Formula & Space group & System & Functional & Remark & Result \\
\hline
orthorhombic IrSi & Pnma & Al diffusion via vacancies, on Si's site, paired with a vacancy of Si, axes b < a < c & PBEsol on r2SCAN geometries & the same calculation in r2SCAN missed its lab check & activation energy for diffusion with a frozen-in vacancy concentration 1.07 eV \\
cubic CoAl & Pm-3m & in tension along [211], other stresses relaxed & PBEsol & not checked against measurements & engineering strain corresponding to the ideal tensile strength 22.5 % \\